DFT results

Within vdW-DF-C09, monoclinic Ga4TeSeS2 (Cm) is found to have a calculated band gap of 0.8 eV.

tetragonal YCuOSe (P4/nmm) was studied in N12, where its static dielectric constant equals 20.

rhombohedral SrCaO2 (R-3m) was studied in WC, where its electron effective mass equals 0.54 m_e.

Within PBEsol, tetragonal Ta2Co (I4/mcm) (-1% isotropic strain within the (110) plane) (remark: without LO-TO splitting) is found to have a highest zone-center phonon of 344 cm-1.